First-principles data

[B3LYP-D4/C-PCM with no outer waters] Fe(C7H5O2)(H2O)5²⁺ (aq), octahedral, sextet, ligand bound by 1 carboxyl O; ligand, in any protonation state: benzoate: bond length from Fe to the ligand's carboxyl O = 1.893 Å, shortest bond length from Fe to water = 2.049 Å, longest bond length from Fe to water = 2.090 Å